Simulation summary

formula	system	theory	remark	nuclear quadrupole coupling constant C_Q of ¹⁷O [MHz]	quadrupolar asymmetry parameter ηQ
low-density amorphous structure of InGaZnO4 at 4.75 grams per cubic centimetre	O atom (bonded to 1 In, 1 Ga and 1 Zn; 3.16 Å from the defect) at interstitial H (charge -1; as a hydroxyl; nearest metals Ga at 2.4 Å, In at 2.5 Å, Zn at 2.7 Å, In at 2.9 Å and In at 3.0 Å)	r2SCAN meta-GGA	such values missed their lab check; a learned potential made the glass; metals trap two of the electrons, and in HSE06 such forms are almost never as stable as charge +1	4.84	0.19